β-cristobalite silica (I-42d), neutral O vacancy, 24-atom host supercell, O-rich regime by SevenNet-l3i5+D3(BJ) (machine-learned potential) → defect formation energy 5.23 eV
MgZn7S7Te (P1), neutral Zn vacancy (site 6 of 7), supercell size: 32 atoms, reference: pure elements by PBEsol → defect formation energy 3.65 eV
Sc5Al3N8 (P4mm), neutral N vacancy (site 5 of 6), supercell size: 32 atoms, reference: pure elements by optB88-vdW (remark: doubtful: it includes the strain energy of another functional's geometry) → defect formation energy 4.24 eV
Hf4ZnInC2 (P-6m2), neutral Zn antisite on the Hf site (site 1 of 2), supercell size: 32 atoms, reference: pure elements by SevenNet-l3i5 (machine-learned potential) → defect formation energy 2.81 eV
Ga3Al3N5As (P3m1), neutral Ga vacancy (site 2 of 3), supercell size: 48 atoms, reference: pure elements by r²SCAN+SOC → defect formation energy 2.03 eV
Pd3Ag (Cmmm), neutral Ag vacancy, 32-atom host supercell, Ag-rich regime by r2SCAN → defect formation energy 1.33 eV
Ga5AlAs3Sb3 (Cm), neutral F interstitial defect, supercell size: 36 atoms, reference: pure elements by PET-MAD-S 1.6+D3(BJ) (machine-learned potential) → defect formation energy -2.91 eV
Pb2Sn3HgS6 (P1), neutral Sn vacancy (site 1 of 3), supercell size: 36 atoms, reference: pure elements by vdW-DF-cx (remark: doubtful: it includes the strain energy of another functional's geometry) → defect formation energy 1.33 eV
PdCu2Se4 (Imma), neutral Se vacancy (next to 3 Cu and 1 Pd), 28-atom cell, from the pure elements by r²SCAN+SOC (remark: doubtful: it includes the strain energy of another functional's geometry) → defect formation energy 0.83 eV
Al2B4N5As (Cm), neutral Al vacancy (site 2 of 2), supercell size: 24 atoms, reference: pure elements by AM05 (remark: doubtful: it includes the strain energy of another functional's geometry) → defect formation energy 4.54 eV
ReOF2, neutral O vacancy in a sheet, 32-atom cell, from the pure elements by PBEsol → defect formation energy 4.54 eV
YSc3Al2N6 (C2/m), neutral N vacancy (next to 1 Al, 3 Sc and 2 Y), supercell size: 36 atoms, reference: pure elements by rev-vdW-DF2 (remark: doubtful: it includes the strain energy of another functional's geometry) → defect formation energy 3.81 eV
TaW6Al (P4/mmm), neutral W vacancy (site 1 of 3), 32-atom cell, from the pure elements by r2SCAN → defect formation energy 2.56 eV
WPt12 (Im-3), neutral H interstitial defect, 26-atom host supercell, W-rich regime by SevenNet-l3i5 (machine-learned potential) → defect formation energy 0.74 eV
Mg5ZnO6 (P-3m1), neutral O vacancy (site 3 of 3), supercell size: 48 atoms, reference: pure elements by SevenNet-l3i5 (machine-learned potential) → defect formation energy 5.20 eV
HfTiSnS6 (P3m1), neutral Sn antisite on the Ti site, supercell size: 36 atoms, reference: pure elements by rVV10 → defect formation energy 3.00 eV
SbS (P-3m1), neutral Sb antisite on the S site (site 3 of 3), 36-atom host supercell, Sb-rich regime by LDA (remark: doubtful: it relaxed to a cell whose proportions differ from the given one's by over 8%) → defect formation energy 0.93 eV
Zr2GaN (R3m), neutral Ga vacancy, supercell size: 28 atoms, reference: pure elements by r²SCAN+D3(BJ) → defect formation energy 3.10 eV
Ti3Nb3C2N4 (Pm), neutral N vacancy (next to 5 Nb and 1 Ti), 24-atom cell, from the pure elements by r2SCAN (remark: doubtful: it includes the strain energy of another functional's geometry) → defect formation energy 2.05 eV
FrTl2F7 (Cmmm), neutral F vacancy (5-fold site), 30-atom cell, from the pure elements by r²SCAN+D4 → defect formation energy 3.04 eV
BaPbF6 (barium hexafluoroplumbate) (R-3m), neutral H interstitial defect, supercell size: 24 atoms, reference: pure elements by PBEsol → defect formation energy -0.30 eV
CaPtGa (P-6m2), neutral Ca vacancy, supercell size: 36 atoms, reference: pure elements by r2SCAN → defect formation energy 3.26 eV
MoSi7C8 (I-4m2), neutral C vacancy (next to 1 Mo and 3 Si), 32-atom cell, from the pure elements by PBEsol → defect formation energy 0.94 eV
V3S5 (P1), neutral S vacancy (site 1 of 10), 32-atom host supercell, V-rich regime by r2SCAN (remark: doubtful) → defect formation energy 1.05 eV
Si5Ge3Sn2 (Cm), neutral Si vacancy (site 1 of 5), 30-atom cell, from the pure elements by PBEsol → defect formation energy 2.15 eV
CsCaP (P4/nmm), neutral P vacancy, supercell size: 48 atoms, reference: pure elements by r²SCAN+D3(BJ) (remark: doubtful: it includes the strain energy of another functional's geometry) → defect formation energy 4.32 eV
MgScAlO4 (Imma), neutral Sc vacancy, supercell size: 28 atoms, reference: pure elements by r2SCAN → defect formation energy 13.46 eV
CsCuZnSe2 (Cmme), neutral Cu self-interstitial, supercell size: 30 atoms, reference: pure elements by LDA (remark: doubtful: it includes the strain energy of another functional's geometry) → defect formation energy 1.41 eV
Y2Sc5InN8 (P4/mmm), neutral N vacancy (next to 2 In, 2 Sc and 2 Y), supercell size: 32 atoms, reference: pure elements by LDA (remark: doubtful: it includes the strain energy of another functional's geometry) → defect formation energy 2.31 eV
SrCuBiS3 (Cmcm), neutral S vacancy (6-fold site), 36-atom cell, from the pure elements by r²SCAN+rVV10 → defect formation energy 2.91 eV
Fe4CoPd2Ni (P4/mmm), neutral N interstitial defect, supercell size: 32 atoms, reference: pure elements by r2SCAN → defect formation energy -0.23 eV
Rb4K2Fe2O5 (Cm), neutral O vacancy (site 2 of 3), supercell size: 26 atoms, reference: pure elements by r²SCAN+rVV10 (remark: doubtful) → defect formation energy 5.34 eV